{"formula": "F2 K1 N1 O1", "sg": "Pnma, orthorhombic", "xc": "r2SCAN", "field gradient Vzz (K) [×10²¹ V/m²]": -1.12, "field gradient's asymmetry (K)": 0.63, "quadrupole coupling size (K) [MHz]": 1.63, "highest NQR line (K) [MHz]": 0.866, "field gradient Vzz (N) [×10²¹ V/m²]": -12.7, "field gradient's asymmetry (N)": 0.00}
{"formula": "YPuO4", "sg": "P4/mmm", "xc": "r2SCAN", "magnetic moment [μB per atom]": 0.50}
{"formula": "Ba1 Be2 Cd1 Cl8", "sg": "R-3, rhombohedral", "xc": "r2SCAN", "electron mass (in the ab plane) [m_e]": 1.8, "electron mass (along c) [m_e]": 1.1}
{"formula": "Se4 Ti3", "sg": "P63/m, hexagonal", "xc": "r2SCAN", "magnetic moment [μB per atom]": 0.01}
{"formula": "Br8 K2 Tl1 W1", "sg": "P-1, triclinic", "xc": "r²SCAN+U+rVV10", "sizes of spin moments (with spin-orbit coupling, Tl) [μB]": 0.19, "sizes of spin moments (with spin-orbit coupling, W) [μB]": 1.31, "net spin moment (with spin-orbit coupling) [μB per formula unit]": 0.97}
{"formula": "C10H8BrNO2", "sg": "P-1", "xc": "r²SCAN+rVV10", "electron density of states mass [m_e]": 6.2, "effective density of conduction states at 300 K [per cm³]": 3.8e+20, "distance to the next conduction band [eV]": 0.01, "hole mass [m_e]": 1.9, "hole density of states mass [m_e]": 1.8, "effective density of valence states at 300 K [per cm³]": 6.1e+19}
{"formula": "Au9 In2 La1", "sg": "R-3m, rhombohedral", "xc": "r2SCAN", "absorption of a small sphere in water (400 to 700 nm) [μm²/μm³]": 20, "absorption of a small sphere in water (700 to 1350 nm) [μm²/μm³]": 4.8}
{"formula": "Cd1 Mn1 Se2", "sg": "P3m1, trigonal", "xc": "r²SCAN+rVV10", "mean Bader basin volume (Cd) [Å³]": 21.6, "mean Bader basin volume (Mn) [Å³]": 15.6, "mean Bader basin volume (Se) [Å³]": 34.5}
{"formula": "S1 Sn1 Te2 Y4", "sg": "Imma, orthorhombic", "xc": "r²SCAN+rVV10", "states at Fermi level with spin-orbit coupling [per eV per atom]": 0.38}
{"formula": "Ag1 Ga5 Zn4", "sg": "C2/m, monoclinic", "xc": "r2SCAN", "colour CIELAB (L*)": 93, "colour CIELAB (a*)": 0.00, "colour CIELAB (b*)": 0.00, "colour CIELAB (C*)": 1}
{"formula": "Cl6 In1 Li2 Tl1", "sg": "R-3, rhombohedral", "xc": "r²SCAN+rVV10", "quadrupole coupling size (Cl) [MHz]": 19.8, "highest NQR line (Cl) [MHz]": 9.91}
{"formula": "Ba1 Cu2 O10 Pt1 Sr2 Y2", "sg": "Cm, monoclinic", "xc": "r²SCAN shifted to the HSE06 gap", "refractive index at 589 nm (at 44° from c)": 2.02, "refractive index at 589 nm (along b)": 2.03, "refractive index at 589 nm (at 29° from a)": 2.14}
{"formula": "Fe3 Ni2", "sg": "Immm, orthorhombic", "xc": "r²SCAN+SOC", "spin magnetisation [T]": 2.07, "lab value": "Fe0.6Ni0.4 (alloy, L1_0, P4/mmm): saturation magnetisation = 1.847 T (film)"}
{"formula": "Mn2GaC MAX phase", "xc": "r2SCAN", "interband ε2 (0.5 eV)": 37, "interband ε2 (0.75 eV)": 29, "interband ε2 (1 eV)": 29, "interband ε2 (1.25 eV)": 28, "interband ε2 (1.5 eV)": 28, "interband ε2 (2 eV)": 27}
{"formula": "Au1 Fr1 Po2", "sg": "P4/mbm, tetragonal", "xc": "r²SCAN+rVV10 shifted to the HSE06 gap", "calculated onset above band gap [eV]": 0.44, "onset of direct absorption at 10 per μm [eV]": 1.51}
{"formula": "K1 La1 P2 S6", "sg": "P21/c, monoclinic", "xc": "r2SCAN", "shear modulus [GPa]": 12.9, "Young's modulus [GPa]": 33.1, "Poisson ratio": 0.28, "density [g/cm³]": 2.89, "hydrostatic bulk modulus [GPa]": 23.8, "universal anisotropy index": 0.93}